DFT results

Q: What does LDA give for CoPt₂Pd intermetallic (P4/mmm) (spins parallel)?
A: The calculated band gap is 0.00 eV.

Task: estimate the GW (G₀W₀@r2SCAN) result for BTe₃O₃F₁₅ (P6₃/m).
Answer: calculated band gap 9.08 eV

Q: What does HSE12 give for HfNi₄S₄ (hafnium nickel sulfide) (I-42m)?
A: The calculated band gap is 0.00 eV.

Q: What does TASK give for CsRbMgI4 (Cmmm)?
A: The calculated band gap is 4.89 eV.

In experiments on unstrained In (I4/mmm), the band gap is 0 eV (a metal, no gap).
Q: What does PBEsol give for face-centered tetragonal indium (+3% uniaxial strain along [001], other dimensions held)?
A: The calculated band gap is 0.00 eV.

Q: What does PBEsol give for alpha-TiAu (-1.6% uniaxial strain along [001])?
A: The calculated band gap is 0.00 eV.

Task: estimate the PBEsol+DMFT result for Ta5V3N6 (C2/m).
Answer: calculated band gap 0.00 eV

Task: estimate the HSE06 result for NaScS₂ (sodium scandium sulfide) (R-3m) (-3% uniaxial strain along [11-20]).
Answer: calculated band gap 2.42 eV

Q: What does HSE06 give for Y₂SnC (yttrium tin carbide) (P6₃/mmc)?
A: The calculated band gap is 0.00 eV.

Q: What does PBEsol give for Cd₃Zn₄S₅Se₂ (R3m) (on the lattice of Mg3Zn4S5Se2)?
A: The calculated band gap is 0.69 eV.

Task: estimate the HISS result for PtN2 (Pa-3) (-0.8% biaxial strain in the (001) plane).
Answer: calculated band gap 3.45 eV

Task: estimate the LDA result for Ba₂Y₂O₄IBr (P4mm) (on the lattice of Sr2Y2O4IBr).
Answer: calculated band gap 2.51 eV

Q: What does HISS give for SnPt₂STe₄Se (Cm)?
A: The calculated band gap is 0.00 eV.

Task: estimate the r2SCAN result for Ba₃Au₂Zn₂P₄ (barium gold zinc phosphide) (P-3m1) (-2% biaxial strain in the (0001) plane).
Answer: calculated band gap 0.00 eV

Task: estimate the vdW-DF result for GeSi₆C₃ (R3m).
Answer: calculated band gap 0.00 eV

Task: estimate the TM result for Fe3GeO4 (I-42m) (remark: not the ground state).
Answer: calculated band gap 0.00 eV

Task: estimate the HSE06 result for UBiTe (uranium bismuth telluride) (P4/nmm) (+2% biaxial strain in the (001) plane).
Answer: calculated band gap 0.00 eV

Task: estimate the M06-SX result for Bi₂Ge₃O₉ (P6₃/m) (+0.5% biaxial strain in the (0001) plane).
Answer: calculated band gap 4.90 eV

Task: estimate the HSE06+D3(BJ) result for Sn4GeSSe9 (Cm).
Answer: calculated band gap 1.01 eV

Q: What does HSE06+D3 give for iodine pentafluoride (Cmc2₁)?
A: The calculated band gap is 6.57 eV.

Q: What does HSE06 give for ZrCu₄Ga intermetallic (F-43m)?
A: The calculated band gap is 0.00 eV.

Q: What does HSE06 give for Na₄Ag₂I₅Cl (C2/m)?
A: The calculated band gap is 3.21 eV.

Q: What does r2SCAN-L give for ScSb3Se6 (R3m) (R3m order with 17% unlike pairs)?
A: The calculated band gap is 0.55 eV.

Task: estimate the SCAN result for Hf₂ZrTiN₄ (hafnium zirconium titanium nitride) (C2/m) (-3% biaxial strain in the (100) plane).
Answer: calculated band gap 0.00 eV